The reaction Mo(NMe2)4 → Mo(NMe2)3* + NMe2* (Mo(NMe2)4 = tetrakis(dimethylamido)molybdenum) at a full inhibitor layer of acetylacetone (enol) (bound by Hacac → C5H7O2* + ½ H2; 2.7 per nm²), less one molecule per cell, on clean W(110) (1.48 nm² surface unit cell) was studied in optB88-vdW//r2SCAN+rVV10 (remark: not checked against measurements), where its reaction energy from the separated reactants to the adsorbed products equals 0.04 eV.
the reaction MoO2Cl2* + SiH3* → MoO2Cl* + SiH3Cl* on Si-terminated hexagonal MoSi2(10-11) was studied in RPBE//rev-vdW-DF2 (remark: this method puts whole depositions too far uphill), where its ΔE_rxn (species adsorbed separately) equals 0.12 eV.
Within RPBE//rev-vdW-DF2, the loss of one H atom from adsorbed CH3O to the Al/Ir-terminated IrAl(110) surface, leaving HCHO* and H* (remark: not checked against measurements) is found to have a ΔE_rxn (species adsorbed separately) of 0.13 eV.
MoF5_ads + BH2_ads → MoF4_ads + BH2F_ads over Mo(110) was studied in r2SCAN+rVV10//rev-vdW-DF2 (remark: this method puts whole depositions too far uphill), where its ΔE_rxn (species adsorbed separately) equals -0.20 eV.
Within RPBE//rev-vdW-DF2, the formation of Al(N(CH3)2)3* and I* from Al(N(CH3)2)3I* on the Al3Ta(110) slab terminated by Al atoms (remark: this method puts whole depositions too far uphill) is found to have a ΔE_rxn (species adsorbed separately) of -0.82 eV.
the reaction Ru(EtCp)* + O* → Ru(cyclo[C(CH2CH2)CHCHCHCH])* + OH* on Ru(10-11) was studied in optB88-vdW//rev-vdW-DF2 (remark: this method puts whole depositions too far uphill), where its ΔE_rxn (species adsorbed separately) equals 0.46 eV.
Within RPBE//rev-vdW-DF2, the reaction Ir(MeCp)(cod)* + O* → Ir(cyclo[C(CH2)CHCHCHCH])(cod)* + OH* on Ir(211) (cod: 1,5-cyclooctadiene) (remark: this method puts whole depositions too far uphill) is found to have a ΔE_rxn (species adsorbed separately) of -0.50 eV.
The etch step (*Ge)(*Si)SiH2 + H(g) → (*Si)SiH3 + *Ge• (H• breaking the Si-Ge back bond, from the Si side; once the site has reacted with 1 H2) on Si0.5Ge0.5(100)-(2×1), with one H on each dimer atom (at a site where one Si atom starts bonded to H at 1.49, H at 1.49, Si at 2.35, Ge at 2.39 Å, 1.22 nm² cell) was studied in RPBE//r2SCAN+rVV10 (remark: not checked against measurements; one random arrangement of the alloy), where its product energy with respect to the separated reactants equals -1.10 eV.
Within ωB97M-V//r2SCAN+rVV10, the reaction Hf(NMe2)4 → HfC8H24N4(H)* (in which the surface's O-H bond parts, with what it took from the surface in brackets; Hf(NMe2)4 = tetrakis(dimethylamido)hafnium) at a full inhibitor layer of 1,2,4-triazole (bound by triazole + OH* → C2H2N3* + H2O; 4.2 per nm²), less one molecule per cell, on amorphous HfO2 with 6.7 OH per nm² (1.19 nm² cell) (remark: not checked against measurements; one patch of a glass that a learned potential made; other bonds change too) is found to have a reaction energy from the separated reactants to the adsorbed products of -2.06 eV.
Within r2SCAN+rVV10//rev-vdW-DF2, SiHN(C(CH3)(NCH3))(CH3)(a) fragmentation to SiN(C(CH3)(NCH3))(CH3)(a) + H(a) on (011)-oriented IrSi with a terminating layer of Si (axes chosen so that b < a < c) (remark: not checked against measurements) is found to have a ΔE_rxn (species adsorbed separately) of -0.05 eV.
The reaction [C4H12NSi]* + Ru(C6H6)(chd) → [C4H12NSi]Ru(C6H6)* + chd (Ru(C6H6)(chd) = (benzene)(1,3-cyclohexadiene)ruthenium) at a full inhibitor layer of bis(dimethylamino)dimethylsilane (bound by SiMe2(NMe2)2 + H* → SiC4H12N* + C2H7N; 0.7 per nm²) on methylated amorphous SiO2 (a model of SiOCH), with 2.8 Si-CH3 and 1.4 OH per nm² (1.45 nm² cell) was studied in optB88-vdW//r2SCAN+rVV10 (remark: not checked against measurements; one patch of a glass that a learned potential made; the slab may have a lower form), where its net reaction energy with reactants and products at infinite separation equals 2.05 eV.
The reaction O-[C5H13O2Si]* + MoO2Cl2 → O-MoOCl2(O[C5H13O2Si])* at a full inhibitor layer of trimethoxy(propyl)silane (bound by Si(nPr)(OMe)3 + H* → SiC5H13O2* + CH4O; 2.3 per nm²) on hydroxylated m-ZrO2(-111) with 4.5 × 10¹⁴ bridging OH/cm² (1.33 nm² surface unit cell) was studied in optB88-vdW//r2SCAN+rVV10 (remark: not checked against measurements; other bonds change too), where its reaction energy from the separated reactants to the adsorbed products equals -0.37 eV.
The reaction Si-O + HF → Si-F + H-O of one molecule with one Si-O bond in Si40O70 model of amorphous SiOₓ with x = 1.75 (search over bonds of this kind, lowest result) was studied in rev-vdW-DF2 on r2SCAN+rVV10 geometries (remark: the same calculation in r2SCAN+rVV10 missed its lab check on reaction energies; the glass is a bond-switching model), where its energy change on reaction, starting from the free gas and the gas-free glass (negative when favoured) equals -0.74 eV.
Within r2SCAN+rVV10, the reaction Si-Si + H2 → Si-H + H-Si of one molecule with one Si-Si bond in amorphous H12Si108 (a-Si:H, 10 at.% H) (at one representative 2.36 Å bond, attacked Si coordinated to 4 Si, leaving Si coordinated to 4 Si at 88°, 102° and 111° to that bond) (remark: this method missed its lab check on reaction energies; a learned potential made the glass; other bonds change too; some cells of the glass have a lower form) is found to have an energy change on reaction, starting from the free gas and the gas-free glass (negative when favoured) of 0.97 eV.
the reaction C2H2* → CHC* + H* on Al-terminated Al3Ti(110) was studied in RPBE//rev-vdW-DF2 (remark: not checked against measurements), where its ΔE_rxn (species adsorbed separately) equals 0.65 eV.
The reaction N-H* + Hf(OtBu)4 → N-Hf(OtBu)3* + tBuOH (Hf(OtBu)4 = tetrakis(tert-butoxo)hafnium) on AlN(0001) with 75% of the surface Al atoms bearing NH2 and 25% bearing NH3 (1.00 nm² surface unit cell) was studied in r2SCAN+rVV10 (remark: not checked against measurements; the polar slab has an unscreened field), where its reaction energy from the separated reactants to the adsorbed products equals -0.04 eV, its net reaction energy with reactants and products at infinite separation equals 0.32 eV, its reaction energy from the separated reactants to the separated products, with the surface annealed equals -1.24 eV and its by-product desorption energy equals 0.35 eV.
Within ωB97M-V//r2SCAN+rVV10, the etch step (*Si)2(*SiH)CH + H2O2(g) → (*Si)2CH(OH) + *SiH(OH) (H2O2 breaking the C-Si dimer bond; C in place of the reacting Si atom) on (2×1)-reconstructed Si(100) carrying one H on every dimer atom (surface unit cell of 1.18 nm²) (remark: not checked against measurements) is found to have a product energy with respect to the separated reactants of -4.01 eV.
the loss of one I atom from adsorbed Al(CH3)ClI to the Al/Sc-terminated Al3Sc(111) surface, leaving Al(CH3)Cl* and I* was studied in r2SCAN+rVV10//rev-vdW-DF2 (remark: this method puts whole depositions too far uphill), where its ΔE_rxn (species adsorbed separately) equals -0.18 eV.
SiHN(C(CH3)(NCH(CH3)2))(CH(CH3)2)* → iPr-amd* + SiH* on Cu(111) (iPr-amd: N,N'-diisopropylacetamidinate) was studied in RPBE//rev-vdW-DF2 (remark: not checked against measurements), where its ΔE_rxn (species adsorbed separately) equals 0.60 eV.
Within rev-vdW-DF2, the dissociation of adsorbed H2 to 2 adsorbed H atoms on the Si termination of tetragonal WSi2(112) (remark: not checked against measurements) is found to have a ΔE_rxn (species adsorbed separately) of -1.08 eV.
the reaction CH3C(CH3)N* → CH3C(CH2)N* + H* on Si-terminated TaSi2(10-12) was studied in r2SCAN+rVV10//rev-vdW-DF2 (remark: not checked against measurements; the surface itself rearranges), where its ΔE_rxn (species adsorbed separately) equals -0.12 eV.
The etch step *PtF4 + *F → PtF5(g) (the Pt is an adatom, and takes F from the terrace) on Pt(111) with 0.9×10¹⁴ F/cm² on its terrace (surface unit cell of 1.07 nm²) was studied in r2SCAN+rVV10 (remark: not checked against measurements; its electronic state is in doubt; the initial surface has a lower form; the open-shell product is less sure), where its E_rxn to the isolated products equals 4.35 eV.
Within r2SCAN+rVV10, the reaction Si-CH3 + H2 → Si-H + CH4 of one molecule with one Si-CH3 bond in porous organosilicate glass (SiCOH) with two methyl groups to three Si (modelled as Si27C18O45H54) (at one 1.83 Å bond picked as typical, with the attacked Si bonded to 3 O and 1 C, and the leaving C to 3 H and 1 Si at angles of 110°, 110° and 112° to the bond) (remark: this method missed its lab check on reaction energies; the glass is a bond-switching model) is found to have a reaction energy ΔE (from the isolated molecule and bare glass, byproduct released as gas, negative if favorable) of -0.04 eV.
Within RPBE//rev-vdW-DF2, the reaction SiClI* → SiI* + Cl* on Si-terminated NiSi2(111) (remark: not checked against measurements) is found to have a ΔE_rxn (species adsorbed separately) of -0.27 eV.
Within optB88-vdW//rev-vdW-DF2, the reaction CH* → C* + H* on Ni/Si-terminated NiSi(010) (axes b < a < c) (remark: not checked against measurements) is found to have a ΔE_rxn (species adsorbed separately) of 0.47 eV.
the reaction Rh(hfac)* + H* → Rh* + Hhfac* on Rh(111) (Hhfac: hexafluoroacetylacetone (enol), hfac: hexafluoroacetylacetonate) was studied in r2SCAN+rVV10//rev-vdW-DF2 (remark: this method puts whole depositions too far uphill; the slab's lower magnetic state isn't used), where its ΔE_rxn (species adsorbed separately) equals 0.17 eV.
the reaction Rh(CH3C(O)CC(CH3)O)(acac)* → Rh(acac)* + CH3C(O)CC(CH3)O* on Al/Rh-terminated RhAl(110) (acac: acetylacetonate) was studied in r2SCAN+rVV10//rev-vdW-DF2 (remark: this method puts whole depositions too far uphill), where its ΔE_rxn (species adsorbed separately) equals -0.27 eV.
The reaction N (adatom) + As (top layer) → N (top layer) + As (adatom) (an adatom's exchange into the top layer) on clean (110)-oriented GaAs surface (surface cell area 1.35 nm²) was studied in rev-vdW-DF2//r2SCAN+rVV10 (remark: not checked against measurements), where its Δ_rE equals -0.69 eV.
Within HSE06-D3(BJ)//r2SCAN+rVV10, the reaction O-H* + MoCp2H2 → O-MoH2(C5H5)* + CpH (MoCp2H2 = bis(cyclopentadienyl)dihydridomolybdenum) at a full inhibitor layer of acetic acid (bound by AcOH + OH* → C2H3O2* + H2O; 5.4 per nm²), less one molecule per cell, on amorphous Al2O3 surface with an OH density of 7.2 nm⁻² (1.11 nm² surface unit cell) (remark: not checked against measurements; one patch of a glass that a learned potential made; the reference layer relaxed to a lower form; the slab has a lower form) is found to have a reaction energy from the separated reactants to the adsorbed products of 2.41 eV.
the reaction SiHF* → SiF* + H* on Ru/Si-terminated CsCl-type RuSi(110) was studied in optB88-vdW//rev-vdW-DF2 (remark: not checked against measurements), where its ΔE_rxn (species adsorbed separately) equals 0.10 eV.
Within ωB97M-V//r2SCAN+rVV10, the reaction O-H* + (O)2GaMe* → (O)3Ga* + CH4 (later ligand exchange; following O-H* + GaMe3 → O-GaMe2* + CH4 and then O-H* + O-GaMe2* → (O)2GaMe* + CH4; the grafted Ga is bonded to two O and two OH of the surface) on β-Ga2O3(010), hydroxylated, terminal OH 5.8 nm⁻², bridging OH 5.8 nm⁻² (surface cell area 1.37 nm²) (remark: not checked against measurements) is found to have an energy of reaction to the separated products of 0.66 eV, a reaction energy to the adsorbed products, before desorption of 0.41 eV and a product desorption energy of 0.25 eV.
Within RPBE//rev-vdW-DF2, SiHCH3(ads) → CH3(ads) + SiH(ads) on ZrSi2(021) (Si termination, axis order c < a < b) (remark: not checked against measurements) is found to have a ΔE_rxn (species adsorbed separately) of -0.25 eV.